Simulation summary

compound; symmetry; system; functional; result
strontium arsenide Sr2As; I4/mmm; -; PET-OMat-S (machine-learned potential); volume per atom 34 Å³/atom
3R-AgAlO2; -; -0.5% biaxial strain in the (0001) plane; r²SCAN; computed minimum direct band gap 3.348 eV
ordered Pt3Si0.5Ge1.5; C2/m; -0.8% uniaxial strain along [100]; r²SCAN; volume per atom 16 Å³/atom
Sr2MgAg; P4mm; -; r2SCAN+SOC; "mean density of states in a window of roughly ±0.2 eV centred on E_F 0.529 states/eV per atom; mean Fermi velocity ⟨v_F⟩ 5.146 10⁵ m/s"
Ge6SiC; R3m; +0.5% uniaxial strain along [0001]; PBEsol; computed band gap 0.0 eV
barium lead fluoride BaPb2F6; Immm; -; optB88-vdW; computed minimum direct band gap 4.874 eV
magnesium tin oxide Mg2SnO4; Pbam; -; SOGGA; highest Γ-point phonon frequency of the simulation cell 678.2 cm^-1
intermetallic NbNi2Zn; P4/mmm; -; r²SCAN; "phonon resistivity ρ_ph perpendicular to c at T = 300 K 12.16 μΩ·cm; phonon contribution to the c-axis resistivity at 300 K 13.16 μΩ·cm; e-ph coupling constant 0.278; 300 K electron mean free path 8.889 nm"